the reaction CH2C* → CH2* + C* on Si/Ti-terminated Ti5Si3(0001) by harmonic transition-state theory on r²SCAN+rVV10//rev-vdW-DF2 (remark: the same calculation in rev-vdW-DF2 missed its lab check on barriers; run without spin, with rev-vdW-DF2's change with spin added; the program warned about an electronic state; an adsorbed atom has sunk below the surface) => log10 of the forward rate constant in s⁻¹ (200 °C) 11.7, log10 of the forward rate constant in s⁻¹ (300 °C) 12.0, log10 of the forward rate constant in s⁻¹ (400 °C) 12.2, log10 of the backward rate constant in s⁻¹ (300 °C, per site at unit coverages) -12.2
GaP (F-43m) with S on 6.25% of the P sites (1.5×10²¹ cm⁻³), periodic array of neutral dopants, at the undoped r2SCAN lattice, no spin-orbit coupling by r2SCAN (remark: the same calculation in HSE06 missed its lab check) => optical effective mass (undoped host with as many electrons in rigid bands) 0.402 m_e, unscreened plasma energy (undoped host with as many electrons in rigid bands) 2.30 eV
clean α-Al2O3(0001) surface, band of the Al-O stretch of O bonded to Al and Hf (one mode per cell) at the reacting site after the step HfCl3* → HfCl2* + Cl* (earlier: HfCl4 dissociates at its bond to Cl), 1.4 nm² supercell by PBEsol (remark: not checked against measurements; other bonds also changed, which the equation doesn't show; the product may have lower forms; less sure, as it couples to atoms that were held; rough, from few k-points) => infrared intensity (per cell, summed over both in-plane directions) 450 km/mol
reaction Pt(MeCp)* + O* → Pt* + cyclo[C(CH3)(O)CHCHCHCH]* on Pt(111) by RPBE//rev-vdW-DF2 (remark: the saddle is only one stage's, and another may be higher; the barrier may be too low, as DFT didn't follow the whole path; DFT didn't follow the whole path) => activation barrier from the separately adsorbed reactants 1.96 eV
diamond cubic Si (Fd-3m), Ge on Si's site next to interstitial Cu, charge 0, spin 1/2, about C2v symmetry, nucleus: Si with 4 Si at 2.35 Å, 4.77 Å from the atom with the most spin, mean of 2 alike by PBEsol on HSE06 geometries (remark: probably depends on the cell's size) => net spin on the atom (in its Voronoi cell) 0.025 electrons
gaseous WCl5(OSiMe3), name: pentachloro(trimethylsiloxo)tungsten by B2GP-PLYP-D3(BJ)//ωB97X-D3(BJ) (remark: not checked against measurements; the ion is at best metastable) => adiabatic ionization energy 9.42 eV
amorphous In-Ga oxide (In:Ga = 3:1), In atom (bonded to 5 O; 3.30 Å from the defect) at an O vacancy (charge 0; the missing O was bonded to 4 In; nearest metals In at 1.8 Å, In at 2.0 Å, In at 2.4 Å, In at 2.6 Å and In at 3.3 Å) by r2SCAN (remark: not checked against measurements; a learned potential made the glass; it may ionize in a larger cell; with the core hole its sign may differ) => initial-state In 1s binding-energy shift (relative to its element's mean in the defect-free film) 0.30 eV, initial-state In 1s binding-energy shift (relative to the same atom without the defect) 0.13 eV
reaction TiCp2* → Ti(Cp)* + (Cp)* on Si/Ti-terminated C54-TiSi2(131) (axes a < b < c) by harmonic transition-state theory on rev-vdW-DF2 (remark: this method missed its lab check on barriers) => log10 of the backward rate constant in s⁻¹ (300 °C, per site at unit coverages) 4.3